DFT results

sapphire (alumina), Re_Al defect, charge +2, spin 1, about C1 symmetry, nucleus: O with 1 Re at 1.90 Å and 3 Al at 1.90 to 2.11 Å, 1.9 Å from the atom with the most spin / PBEsol on HSE06 geometries / isotropic ¹⁷O HFCC 0.51 MHz / ¹⁷O dipolar hyperfine coupling T (A∥ = a_iso + 2T) -6.20 MHz / ∫(ρ↑ − ρ↓) dV over the atom's Voronoi cell 0.105 electrons